Calculated properties

crystal & space group & case & method & remark & Fermi contact hyperfine parameter a of ¹¹⁵In [MHz] & axial hyperfine parameter b for indium-115 (with A∥ = a + 2b) [MHz] \\
\hline
bixbyite indium oxide & #206 & aluminum atom occupying an indium lattice site complexed with a nitrogen atom occupying an oxygen lattice site, charge 0, spin 1/2, on the In site with 6 O at a mean 2.18 Å, about C1 symmetry, nucleus: In with 5 O at 2.11 to 2.22 Å and 1 N at 2.47 Å, 2.47 Å from the atom with the most spin & DD-PBE0 on HSE06 geometries & the isotropic part lacks core polarization & -173 & 17.9 \\
InGaZnO4 & P2/m & W on In's site next to a vacancy of In, Ga and Zn ordered in rows, charge -1, spin 1/2, on the In site with 6 O at a mean 2.19 Å and the In site with 6 O at a mean 2.19 Å, about C1 symmetry, nucleus: In with 6 O at 2.15 to 2.25 Å, 3.35 Å from the atom with the most spin & HSE06 hybrid DFT & sensitive to the k-mesh; the isotropic part lacks core polarization & 379 & 4.49 \\
indium phosphide (InP) & - & nitrogen atom occupying a phosphorus lattice site complexed with a vacancy on the indium sublattice, charge -2, spin 1/2, about Cs symmetry, nucleus: In with 4 P at 2.55 to 2.58 Å, 2.56 Å from the atom with the most spin, mean of 2 alike & r²SCAN on HSE06 geometries & the isotropic part lacks core polarization; in a test radical the isotropic part was over 25% off the all-electron value & -77.9 & -1.80 \\